a free-standing (010) film of 6 cation layers cut from polar orthorhombic (Pca21) ZrO2, polar axis c, at -1.5% biaxial strain, bare / r²SCAN+rVV10 (remark: the same calculation in HSE06 missed its lab check; the k-mesh can miss a band edge) / ionization energy (IE) from the bulk VBM to the mean vacuum level of the two faces: 7.53 eV
gas-phase ion-pair formation e⁻ + RhCp(PH3) → RhCp⁻ + PH3⁺ + e⁻ / r²SCAN-D4//ωB97X-D3(BJ) (remark: not checked against measurements; a ground state's spin is unsure) / thermochemical threshold at 0 K: 10.70 eV